First-principles data

[HSE06] diamond cubic elemental silicon in #227, S–F complex (S_{Si}–F_{i}), charge 0, spin 1/2, about Cs symmetry, nucleus: F with 1 Si at 1.62 Å, part of the defect, 3.24 Å from the atom with the most spin (remark: probably depends on the cell's size; sensitive to the k-mesh): net spin on the atom (in its Voronoi cell) = 0.017 electrons
[DD-PBE0 on HSE06 geometries] cubic gallium(III) phosphide, Te–vacancy complex (Te_{P}–V_{Ga}), charge +1, spin 3/2, about C3v symmetry, nucleus: P with 4 Ga at 2.36 to 2.37 Å, 3.79 Å from the atom with the most spin, mean of 3 alike (remark: the ground state is unsure): net spin on the atom (in its Voronoi cell) = 0.050 electrons
[HSE06] monoclinic hafnium dioxide, Nb atom occupying a Hf lattice site, charge 0, spin 1/2, about C1 symmetry, nucleus: Hf with 7 O at 2.05 to 2.24 Å, 3.4 Å from the atom with the most spin: net spin on the atom (in its Voronoi cell) = 0.005 electrons, net d spin on the atom (in its PAW sphere) = 0.005 electrons
[PBEsol on HSE06 geometries] 4H-carborundum, Al–Be complex (Al_{Si}–Be_{Si}), 4H polytype, charge 0, spin 1/2, on the hexagonal site of Si and the quasi-cubic site of Si, about Cs symmetry, nucleus: Si with 4 C at 1.87 to 1.90 Å, 1.87 Å from the atom with the most spin, mean of 2 alike, the lower in isotropic coupling's size of 2 such (remark: the ground state is unsure; a mean over unlike nuclei or directions; may be spin-contaminated): net spin on the atom (in its Voronoi cell) = 0.009 electrons
[DD-PBE0 on HSE06 geometries] ordered Hf0.5Zr0.5O2 in #7, Al–W complex (Al_{Zr}–W_{Hf}), polar orthorhombic phase, Hf and Zr in alternate (001) planes, charge -1, spin 1, about C1 symmetry, nucleus: W with 7 O at 2.02 to 2.27 Å, part of the defect and with the most spin: net spin on the atom (in its Voronoi cell) = 1.506 electrons
[PBEsol on HSE06 geometries] cubic Y2O3 in Ia-3, Zn on Y's site, charge +2, spin 3/2, on the Y site with 6 O at a mean 2.28 Å, about C3 symmetry, nucleus: Y with 6 O at 2.20 to 2.39 Å, 2.39 Å from the atom with the most spin, mean of 3 alike (remark: a lower, rearranged state exists; the ground state is unsure): net spin on the atom (in its Voronoi cell) = -0.005 electrons
[HSE06] monoclinic zirconium oxide in #14, F–Nb complex (F_{O}–Nb_{Zr}), charge 0, spin 1, on the O site with 3 Zr at a mean 2.09 Å, about C1 symmetry, nucleus: Nb with 6 O at 2.09 to 2.28 Å and 1 F at 2.22 Å, part of the defect and with the most spin: net spin on the atom (in its Voronoi cell) = 1.501 electrons, net s spin on the atom (in its PAW sphere) = 0.009 electrons, net p spin on the atom (in its PAW sphere) = 0.013 electrons, net d spin on the atom (in its PAW sphere) = 1.438 electrons
[PBEsol on HSE06 geometries] quartz (silicon dioxide) in #154, Zr–Zr complex (Zr_{Si}–Zr_{Si}), charge -1, spin 1/2, about C1 symmetry, nucleus: Si with 4 O at 1.58 to 1.63 Å, 5.15 Å from the atom with the most spin (remark: a lower, rearranged state exists): net spin on the atom (in its Voronoi cell) = 0.005 electrons